Simulation summary

r2SCAN meta-GGA predicts that the V_Sb defect in cubic GaSb (q = +1) has an average Bader charge of 2 Ga atoms 2.1 Å from the defect center of 0.21 e, a Q_Ga (Bader, single atom at r = 3.1 Å from the defect centre) of 0.29 e, a Q_Ga (Bader, single atom at r = 3.2 Å from the defect centre) of 0.31 e, an average Bader charge of 2 Sb atoms 4.0 Å from the defect center of -0.28 e, an average Bader charge of 4 Sb atoms 4.3 Å from the defect center of -0.32 e and an average Bader charge of 6 Sb atoms 4.4 Å from the defect center of -0.31 e.